Q: What does LDA on r²SCAN+rVV10 geometries give for substitutional F on the O site at the 180° (11-20) domain wall of LiNbO3 (R3c) (for the Y wall, with a charge-+1 defect at (0.625, 0.875, 0.25) in rhombohedral coordinates of the non-polar parent and a wall defect density of 1 per 82 Å²) (remark: not checked against measurements; uncorrected for its images' field, which can attract the wall)?
A: The binding energy of the defect to the domain wall, positive for attraction is 0.179 eV and the absolute energy difference between the two domains is 0.010 eV.

Q: What does r²SCAN with a full core hole give for an O atom (neighbours Ga at 1.87 Å (which has 4 O), Ga at 1.95 Å (5 O), In at 2.16 Å (5 O), Zn at 2.24 Å (6 O)) in amorphous In-Ga-Zn-O (In:Ga:Zn = 2:2:1) (pristine, quenched model 3, 1 eV broadening, energies calibrated against the measured ZnO peak) (remark: such values missed their lab check; a learned potential made the glass)?
A: The rising-edge energy at 0.25 Mb in the O K-edge absorption spectrum is 532.32 eV, the intensity-weighted mean energy of the O K-edge absorption (528–548 eV) is 538.83 eV, the location of the 1st of 3 maxima in the O K-edge absorption cross-section is 535.4 eV, the O K-edge XAS peak position (peak 2 of 3) is 540.4 eV and the photon energy at the 3rd of 3 O K-edge absorption maxima is 545.2 eV.

Task: estimate the ωB97M-V//PBE0-D3(BJ) result for the gas-phase reaction YCp2(NCO) → YCp2 + NCO (remark: not checked against measurements).
Answer: bond dissociation enthalpy at 298 K 536.0 kJ mol⁻¹, Gibbs free energy of reaction at 298 K and 1 bar 490 kJ mol⁻¹, Gibbs free energy of reaction at 500 K and 1 bar 456 kJ mol⁻¹ and Gibbs free energy of reaction at 700 K and 1 bar 423 kJ mol⁻¹

Q: What does r²SCAN with HSE06 band edges give for a B atom occupying a Ti lattice site in tausonite (TiSrO3) (remark: this method missed its lab check)?
A: The maximum stable charge state is 3 e and the lowest value of q among the stable charge states is -1 e.

Q: What does rev-vdW-DF2 give for AlH(N(CH3)3) adsorbed on Al-terminated θ-CuAl2(001)?
A: The minimum adsorbate–surface Al–Cu distance is 2.61 Å, the shortest Al(adsorbate)–Al(surface) bond length is 2.67 Å, the minimum adsorbate–surface H–Al distance is 1.76 Å, the adsorbate Al–N bond length is 2.12 Å, the adsorbate C–N bond length is 1.48 Å and the adsorbate Al–H bond length is 1.78 Å.

Q: What does r²SCAN+rVV10//rev-vdW-DF2 give for the reaction cyclo[C(CH2CH3)(SiI)CHCHCHCH]* → (EtCp)* + SiI* on Ni-terminated δ-Ni2Si(100) (axes b < a < c) (remark: not checked against measurements; a bond is so stretched that an adsorbate may be little more than its pieces)?
A: The reaction energy with each species adsorbed separately is -0.41 eV.

Task: estimate the r²SCAN-D4//ωB97X-D3(BJ) result for gaseous IrS⁺ (quintet, cation of: iridium monosulfide) (remark: the singlet is spin-contaminated, so the true gap may differ much).
Answer: E(singlet) − E(quintet) 0.45 eV

Task: estimate the RPBE//rev-vdW-DF2 result for an adlayer of CoCp on Co(0001) (lateral cell area: 1.33 nm²) (remark: not checked against measurements).
Answer: adlayer formation energy per adsorbate at 0.8/nm², with bulk Co, gaseous CH4 and gaseous H2 as reference states 6.55 eV, adlayer formation energy per adsorbate at 1.5/nm², with bulk Co, gaseous CH4 and gaseous H2 as reference states 6.56 eV, adlayer formation energy per adsorbate at 2.3/nm², with bulk Co, gaseous CH4 and gaseous H2 as reference states 6.59 eV, adlayer formation energy per adsorbate at 3.0/nm², with bulk Co, gaseous CH4 and gaseous H2 as reference states 6.83 eV, adlayer formation energy per adsorbate at 4.5/nm², with bulk Co, gaseous CH4 and gaseous H2 as reference states 7.73 eV and adlayer formation energy per adsorbate at 5.3/nm², with bulk Co, gaseous CH4 and gaseous H2 as reference states 7.93 eV

Task: estimate the HSE06 on r²SCAN geometries result for an O atom (bonded to 2 Ga and 1 Zn; 2.77 Å from the defect) at interstitial H (charge -1; as a hydroxyl; nearest metals Ga at 2.4 Å, Zn at 2.5 Å, Zn at 2.6 Å, Ga at 2.8 Å and Ga at 3.0 Å) in amorphous In-Ga-Zn-O (In:Ga:Zn = 1:1:4) (remark: such values missed their lab check; a learned potential made the glass; it may ionize in a larger cell; metals trap two of the electrons, and in HSE06 such forms are almost never as stable as charge +1).
Answer: ¹⁷O C_Q 5.38 MHz

Task: estimate the HSE06 on r²SCAN geometries result for an O atom (bonded to 3 In and 1 Zn; 2.34 Å from the defect) at an O vacancy holding one H (charge -1; as H on metal; the missing O was bonded to 3 In and 1 Ga; nearest metals Ga at 1.6 Å, In at 1.7 Å, In at 2.3 Å, In at 2.5 Å and Ga at 3.7 Å) in amorphous In-Ga-Zn-O (In:Ga:Zn = 3:2:1) (remark: such values missed their lab check; a learned potential made the glass; it may ionize in a larger cell; metals trap two of the electrons, and in HSE06 such forms are almost never as stable as charge +1; the sign means little, as η is near 1).
Answer: ¹⁷O C_Q 4.07 MHz

Q: What does rev-vdW-DF2 give for CH3NCH2 adsorbed on Al/Sc-terminated Al3Sc(111)?
A: The minimum adsorbate–surface C–Al distance is 2.13 Å, the minimum adsorbate–surface C–Sc distance is 2.39 Å, the minimum adsorbate–surface N–Al distance is 1.94 Å, the minimum adsorbate–surface N–Sc distance is 2.21 Å, the r_max(C–H), adsorbate-internal bonds is 1.12 Å and the r_max(C–N), adsorbate-internal bonds is 1.47 Å.

Task: estimate the r2SCAN result for an O atom (bonded to 1 In and 3 Zn; 3.58 Å from the defect) at interstitial H (charge +1; as a hydroxyl; nearest metals Zn at 2.5 Å, Zn at 2.6 Å, In at 2.6 Å, In at 2.6 Å and Zn at 2.8 Å) in a-In-Zn-O (cation ratio In:Zn = 1:2) (remark: such values missed their lab check; a learned potential made the glass).
Answer: ¹⁷O C_Q 1.90 MHz and quadrupolar asymmetry parameter ηQ 0.08